formula & case & theory & remark & result \\
\hline
MoO2(NH2)Cl2* → MoO2Cl2* + NH2* on the Mo/N-terminated β-Mo2N(001) surface & - & rev-vdW-DF2 & - & breaking Mo-N bond distance at the TS 2.84 Å; imaginary frequency of the transition state (magnitude, rigid slab) 163 cm^-1; q_ads(TS), net Bader charge -1.70 e; ZPE(TS) − ZPE(reactant state) -0.03 eV \\
reaction Mo(N(CH3)2)4* → Mo(N(CH3)2)3* + N(CH3)2* on Mo(110) precovered with 4.6 O per nm² & surface cell area 1.75 nm² & rev-vdW-DF2 & the barrier may be too high, as the path starts above the reactants' lowest state; the saddle has no imaginary mode on a rigid slab & breaking Mo-N bond distance at the TS 2.37 Å; q_ads(TS), net Bader charge -0.61 e; ZPE(TS) − ZPE(reactant state) -0.02 eV \\
reaction Mo(N(CH3)2)4* → Mo(N(CH3)2)3* + N(CH3)2* on Si-terminated tetragonal MoSi2(112) precovered with 6.1 Cl per nm² & surface cell area 1.65 nm² & rev-vdW-DF2 & the surface itself rearranges; the layer rearranges into a higher form than its reference, and a lower one may exist; the search may have missed a lower arrangement of the layer; may include a further rebuilding of the surface & breaking Mo-N bond distance at the TS 3.29 Å; imaginary frequency of the transition state (magnitude, rigid slab) 112 cm^-1; q_ads(TS), net Bader charge -0.37 e; ZPE(TS) − ZPE(reactant state) 0.17 eV \\